Computed values

1. a 4-atom Au cluster on bare monoclinic HfO2(-111), unreacted with the surface: GGA-PBEsol (remark: the same calculation in r2SCAN+rVV10 missed its lab check; the flat form isn't level) energy of the heaped or upright form less the flat-lying form 0.02 eV
2. bare Ru(0001) slab, reaction [C4H10O3P]H* + Ru(EtCp)2 → [C4H10O3P]Ru(EtCp)* + EtCpH (Ru(EtCp)2 = bis(ethylcyclopentadienyl)ruthenium) at a full inhibitor layer of butylphosphonic acid (bound by BuPO3H2 → PC4H10O3* + ½ H2; 5.7 per nm²), 1.57 nm² cell, gas at 10 Pa: transition-state theory on optB88-vdW//r2SCAN+rVV10 (remark: not checked against measurements; from a constrained structure, not a true saddle; the reference layer relaxed to a lower form; with estimated vibrations) Arrhenius activation energy of the reaction from the adsorbed state (250 °C) 7.36 eV, log10 of the rate constant of the reaction from the adsorbed state in s⁻¹ (250 °C) -58.0, log10 of the reaction probability per collision (250 °C) -67.7
3. gas-phase reaction Y(EtCp)3 → Y(EtCp)2 + EtCp: a collision-limit estimate on r2SCAN-D4//PBE0-D3(BJ) (remark: not checked against measurements) log10 of an upper bound on the high-pressure rate constant in s⁻¹ (200 °C) -20.0, log10 of an upper bound on the high-pressure rate constant in s⁻¹ (300 °C) -12.8, log10 of an upper bound on the high-pressure rate constant in s⁻¹ (400 °C) -7.8
4. a-Si3N4 with 4.3 NH2/nm² and 4.3 NH/nm², reaction [C11H19O2]* + MoCl5 → Cl* + [C11H19O2]MoCl4 at a full inhibitor layer of 2,2,6,6-tetramethyl-3,5-heptanedione (enol) (bound by Hthd + NH2* → C11H19O2* + NH3; 1.7 per nm²), less one molecule per cell,, 1.16 nm² cell, gas at 10 Pa: transition-state theory on r2SCAN+rVV10 (remark: not checked against measurements; a higher saddle may lie on the way; from a constrained structure, not a true saddle; its edge-sharing tetrahedra may be unusually reactive; its electronic state is in doubt; one patch of a glass that a learned potential made; the adsorbed precursor is ionized, so this holds only at about one per cell; the reference layer relaxed to a lower form; the slab has a lower form; with estimated vibrations) log10 of the net rate per site in s⁻¹, ignoring competing reactions (250 °C) -26.7, log10 of the net rate per site in s⁻¹, ignoring competing reactions (400 °C) -21.3, log10 of the net rate per site in s⁻¹, ignoring competing reactions (550 °C) -17.8
5. Ga2O3 with an amorphous structure, O atom (neighbours Ga at 1.82 Å (which has 4 O), Ga at 1.91 Å (5 O), Ga at 1.93 Å (5 O); 2.64 Å from the defect) at an O vacancy (charge +2; the missing O was bonded to 3 Ga; nearest metals Ga at 2.6 Å, Ga at 2.8 Å, Ga at 2.8 Å, Ga at 3.0 Å and Ga at 3.2 Å), 1 eV broadening, energy scale calibrated to ZnO's measured peak: LAK with a full core hole on r2SCAN geometries (remark: such values missed their lab check; a learned potential made the glass) onset of the O K-edge absorption (where the cross-section reaches 0.25 Mb) 532.66 eV, centroid of the O K-edge absorption (over 528 to 548 eV) 538.88 eV, peak energy of the O K-edge absorption (1st of 3 peaks) 534.7 eV, peak energy of the O K-edge absorption (2nd of 3 peaks) 538.2 eV, peak energy of the O K-edge absorption (3rd of 3 peaks) 544.8 eV
6. otherwise hydrogen-passivated Si0.5Ge0.5(001)-2×1 surface, band of the antisymmetric deformation of SiH3 bonded to Si (4 modes per cell) at the reacting site after the step Si2H6(g) → SiH3* + SiH3* (at the two atoms of one dimer (bare Si and bare Si)), 2.5 nm² cell: r2SCAN+rVV10 (remark: the product may have lower forms) harmonic wavenumber (intensity-weighted mean) 935 cm-1, harmonic wavenumber with D in place of H 670 cm-1
7. amorphous carbon-doped silicon oxide (SiCOH) with a methyl/Si molar ratio of two thirds (represented by Si27C18O45H54), one CH4 molecule, at one cell's lowest site, centred 3.05 Å from the nearest atom of the undisturbed glass, closest contact H to H 2.53 Å, at rest: r2SCAN+rVV10 (remark: the glass is a bond-switching model) harmonic wavenumber of the guest with the glass held still (highest mode) 3150 cm-1, harmonic wavenumber of the guest with the glass held still (2nd highest mode) 3140 cm-1, harmonic wavenumber of the guest with the glass held still (3rd highest mode) 3130 cm-1, harmonic wavenumber of the guest with the glass held still (4th highest mode) 3020 cm-1, harmonic wavenumber of the guest with the glass held still (5th highest mode) 1540 cm-1, harmonic wavenumber of the guest with the glass held still (6th highest mode) 1530 cm-1
8. amorphous In-Ga-Zn oxide (In:Ga:Zn = 3:2:1), O atom (bonded to 1 In, 1 Ga and 1 Zn at 1.81 to 2.08 Å), defect-free, quenched sample 1: r2SCAN with semicore states (remark: such values missed their lab check; a learned potential made the glass) quadrupole coupling C_Q of ¹⁷O 4.08 MHz
9. MoO2Cl2* → MoOCl2* + O* on Cl-precovered, Si-terminated tetragonal MoSi2(112) (8.1 Cl/nm²), 1.24 nm² cell: r2SCAN+rVV10//rev-vdW-DF2 (remark: the same calculation in rev-vdW-DF2 missed its lab check on clean surfaces' barriers; the surface itself rearranges; the layer rearranges into a higher form than its reference, and a lower one may exist; it may split as it lands; the layer has a lower arrangement that the search missed; may include a further rebuilding of the surface) activation barrier from the adsorbed reactant 0.13 eV
10. one W atom on free-standing pristine monolayer 1H-MoS2, where it lands, in a periodic sheet of 81 atoms: r2SCAN+rVV10 highest filled level relative to the vacuum (on the atom's side) -4.90 eV, lowest empty level relative to the vacuum (on the atom's side) -4.41 eV
11. N2(ads) on PtSi(011) (b < a < c setting) with outermost Si layer: rev-vdW-DF2 (remark: this method missed its lab check) adsorption energy (negative if bound) -0.11 eV, formation energy (against NH3(g) and H2(g)) 1.58 eV
12. gas-phase dissociative ionization e⁻ + TiEtCl3 → TiCl3⁺ + C2H5 + 2 e⁻: B2GP-PLYP-D3(BJ)//ωB97X-D3(BJ) (remark: not checked against measurements) thermochemical threshold energy at 0 K 11.00 eV